Computed values

| Formula | Space group | Functional | Magnetic moment [μB per atom] |
|---|---|---|---|
| Sr2TaO4Cl | Pbcm | r2SCAN | 0.00 |
| AcGe2 | P6/mmm | r²SCAN+rVV10 | 0.00 |
| MgAl2S4 | P4_122 | r²SCAN+rVV10 | 0.00 |
| NaAlS2 | R-3m | r²SCAN+rVV10 | 0.00 |
| MoSn2 | P6_222 | r2SCAN | 0.00 |
| Mg3Al2Si3N8 | P21 | r²SCAN+rVV10 | 0.00 |
| TiMnIrAl | I-4m2 | r2SCAN | 0.00 |
| W2SiO6 | P2_1/c | r²SCAN+U | 0.00 |
| MnRu3Ga4 | Im-3m | r2SCAN | 0.00 |
| Ag16Ga8AlB7O32 | I-4 | r²SCANh | 0.00 |
| rhombohedral Bi2Te3 | - | r²SCAN+D4 | 0.00 |
| Bi2Ge3Se6 | R3m | r²SCAN+D4 | 0.00 |
| CuGa2O3(OH) | P2_1/c | r²SCAN+D4 | 0.00 |
| CsTi2TaS6 | P-6c2 | r2SCAN | 0.00 |
| Ba3CaU4Pt8 | Cmm2 | r2SCAN | 0.00 |
| CdAl | P4/nmm | r²SCAN+rVV10 | 0.00 |